DFT results

r2SCAN+rVV10 predicts that C$_{4}$H$_{8}$AgNO$_{3}$S$_{2}$ [P2$_{1}$/c] has an electron mass in a direction 3° away from the perpendicular to the b–c plane of 2.3 mₑ, an electron effective mass m$_{e}$* at 3° from c of 3.2 mₑ and an effective electron mass in the b direction of 4.5 mₑ. r2SCAN+rVV10 predicts that Ba$_{4}$CuPtZn$_{2}$ [P$\bar{6}$m2] has a G of 4.7 GPa, a Young's modulus of 12.8 GPa, a transverse contraction ratio of 0.35, a calculated density of 5.33 g/cc, a hydrostatic bulk modulus of 12.3 GPa and an A^U of 1.7. r2SCAN+rVV10 predicts that CsRbSe$_{3}$Si [C2/m] has an energy separation ΔE to the next valence band of 0.08 eV. DFT (r2SCAN) gives CaGa$_{2}$PtZn [Imm2] a calculated energy band gap of 0.00 eV. DFT (r2SCAN) predicts that AuCa$_{2}$Pt$_{2}$ [Immm] has an ε′(633 nm) of -3.3 and an imaginary permittivity ε″ at 633 nm of 12. r2SCAN + SOC predicts that CaH$_{12}$O$_{12}$P$_{6}$Sn [R$\bar{3}$] has a VB spin splitting of 0.00 meV, a linear-in-k valence-band spin-splitting parameter of 0.00 eV Å, a SOC-induced conduction-band spin splitting of 0.00 meV and a spin-splitting parameter α of the conduction band of 0.00 eV Å. DFT (r2SCAN) predicts that Sc2CoSi2 [C2/m] has a mean atoms-in-molecules (AIM) charge on Sc of 1.52 e, a mean atoms-in-molecules (AIM) charge on Co of -0.84 e and a mean atoms-in-molecules (AIM) charge on Si of -1.10 e. DFT (r2SCAN) predicts that monoclinic double perovskite InNbO$_{6}$Sr$_{2}$ has an average atomic basin volume of strontium from Bader analysis of 16.2 Å³, an average atomic basin volume of indium from Bader analysis of 11.2 Å³, an average atomic basin volume of niobium from Bader analysis of 8.8 Å³ and an average atomic basin volume of oxygen from Bader analysis of 13.7 Å³. DFT (r2SCAN) predicts that CaRu2Sn2B [P4/mmm] has an interband ε$_{2}$ averaged over 800–2500 nm of 18. DFT (r2SCAN) gives F$_{4}$INa [I4/mcm] an electron effective mass for density of states calculations of 1.2 mₑ, an effective density of states in the conduction band at 300 K of 3.3e+19 per cm³, a gap to the next-higher conduction band of 0.11 eV, a hole effective mass of 22 mₑ, a density of states effective mass of holes of 26 mₑ and a valence-band effective DOS at 300 K of 3.3e+21 per cm³. DFT (r2SCAN) gives Na$_{4}$O$_{5}$Pa [I4/m] an interband contribution to ε$_{2}$ at 0.5 eV of 1.3, an interband contribution to ε$_{2}$ at 0.75 eV of 3.3, an interband contribution to ε$_{2}$ at 1 eV of 0.38, an interband contribution to ε$_{2}$ at 1.25 eV of 0.85, an interband contribution to ε$_{2}$ at 1.5 eV of 1.7 and an interband contribution to ε$_{2}$ at 2 eV of 1.9. r2SCAN+rVV10 predicts that C$_{10}$H$_{18}$Cu$_{3}$N$_{4}$O$_{16}$P$_{4}$ [P$\bar{1}$] has an average atomic basin volume of nitrogen from Bader analysis of 12.1 Å³, an average atomic basin volume of hydrogen from Bader analysis of 3.5 Å³, an average atomic basin volume of copper from Bader analysis of 11.1 Å³, an average atomic basin volume of carbon from Bader analysis of 8.9 Å³, an average atomic basin volume of phosphorus from Bader analysis of 3.4 Å³ and an average atomic basin volume of oxygen from Bader analysis of 15.2 Å³. DFT (r2SCAN) gives Ti3Zn7 [C2/m] a DOS at the Fermi level of 0.44 per eV per atom. r2SCAN+rVV10 predicts that C14H16O2 [P-1] has a calculated energy band gap of 4.72 eV. r2SCAN+rVV10 gives KGaPaBr6 [P-31c] a potassium 3p occupation number per atom of 6.0, a mean energy of the filled potassium 3p states measured from the valence band edge of -14.06 eV, a gallium 4s occupation number per atom of 2.0, a mean energy of the filled gallium 4s states measured from the valence band edge of -3.89 eV, a gallium 4p occupation number per atom of 0.9 and a protactinium 6d occupation number per atom of 2.2. DFT (r2SCAN) predicts that Mn2Co [I4/mmm] has an average atomic basin volume of manganese from Bader analysis of 12.1 Å³ and an average atomic basin volume of cobalt from Bader analysis of 13.4 Å³. r2SCAN+rVV10 gives PSSe$_{3}$Y [P$\bar{1}$] a C$_{45}$ of 2.5 GPa, a C$_{46}$ of -2.4 GPa and a C$_{56}$ of 0.9 GPa. DFT (r2SCAN) predicts that CaMgO$_{6}$Ti$_{2}$ [C2/c] has an atomic volume of 13.7 Å^3/atom. r2SCAN+rVV10 predicts that Ba$_{2}$Np$_{3}$Se$_{8}$ [C2/m] has a hole effective mass along [010] of 8.1 mₑ, a hole effective mass m$_{h}$* at 16° from the (100) normal of 12 mₑ and an effective mass of holes at 16° to the c-axis of 34 mₑ. DFT (r2SCAN) predicts that HfNbN2 [Pbcm] has a hafnium 5d occupation number per atom of 2.4, an E$_{F}$-referenced center of mass of the occupied Hf 5d partial DOS of -4.38 eV, a niobium 4d occupation number per atom of 3.5, an E$_{F}$-referenced center of mass of the occupied Nb 4d partial DOS of -3.84 eV, a nitrogen 2p occupation number per atom of 4.1 and an E$_{F}$-referenced center of mass of the occupied N 2p partial DOS of -5.46 eV. DFT (r2SCAN) gives Cu$_{2}$In$_{3}$NiScZr$_{2}$ [Amm2] a net magnetization of 0.04 μB/atom. r2SCAN+rVV10 shifted to the HSE06 gap predicts that Cs4CuP2Cl12 [C2/m] has a 589 nm refractive index along an indicatrix axis inclined at 27° to a of 2.00, a principal refractive index at 589 nm (axis inclined 49° to c) of 2.08 and an index of refraction along b at a wavelength of 589 nm of 2.40. DFT (r2SCAN) predicts that Rh$_{2}$WZn [P4/mmm] has a 5d-projected local density of states at the Fermi level per eV per tungsten atom of 0.73, a 4d-projected local density of states at the Fermi level per eV per rhodium atom of 0.45 and a 3d-projected local density of states at the Fermi level per eV per zinc atom of 0.015. hybrid DFT (HSE06) gives α-Sr2VO4 [I4/mmm] a magnitude of the largest V magnetic moment within atomic spheres of 0.77 Bohr magnetons. r2SCAN+rVV10 gives Br$_{6}$Cd$_{2}$CsLi [C2/c] a calculated direct band gap of 3.52 eV. r2SCAN+rVV10 shifted to the HSE06 gap predicts that C$_{11}$H$_{19}$N$_{3}$O$_{3}$ [P1] has a n$_{∞}$ of 1.61, an ε$_{∞}$ of 2.59, an index of refraction n for 589 nm light of 1.63, a long-wavelength Δn of 0.087, a birefringence at 589 nm of 0.092 and a constringence of 53. DFT (r2SCAN) gives GaRh$_{5}$S$_{8}$ [F$\bar{4}$3m] an E$_{F}$-referenced center of mass of the occupied S 3p partial DOS of -4.47 eV. r2SCAN+rVV10 gives Cl$_{4}$HgKTl [P2$_{1}$/m] a mean atoms-in-molecules (AIM) charge on K of 0.87 e, a mean atoms-in-molecules (AIM) charge on Tl of 0.78 e, a mean atoms-in-molecules (AIM) charge on Hg of 0.82 e and a mean atoms-in-molecules (AIM) charge on Cl of -0.62 e. r2SCAN+rVV10 gives BaBiSr [F$\bar{4}$3m] an ε′(633 nm) of 7.5 and an imaginary permittivity ε″ at 633 nm of 2.5. r2SCAN+U+rVV10 predicts that TlMnTiCl6 [Cc] has a principal EFG component V$_{zz}$ at the Tl site of -4.25 ×10²¹ V/m², an asymmetry parameter η of the Tl EFG tensor of 0.11, a principal EFG component V$_{zz}$ at the Mn site of 0.39 ×10²¹ V/m², an asymmetry parameter η of the Mn EFG tensor of 0.91, an absolute value of eQV_zz/h at the manganese nucleus of 3.12 MHz and a highest nuclear quadrupole resonance frequency of manganese of 0.837 MHz. DFT (r2SCAN) predicts that Al$_{3}$AuSn$_{2}$Y$_{3}$ [P$\bar{6}$2m] has an interband ε$_{2}$ averaged over 800–2500 nm of 26. DFT (r2SCAN) predicts that GeTa$_{2}$ [I4/mcm] has an interband ε$_{2}$ averaged over 800–2500 nm of 32.